Simulation summary

compound, space group, case, method, change of the cell's net moment with one Co atom added [μB]
ε-FeSi-type nickel monosilicide, -, interstitial Co atom, r²SCAN, 0.00
Fe5B2, Cmmm, interstitial Co, r²SCAN, 1.14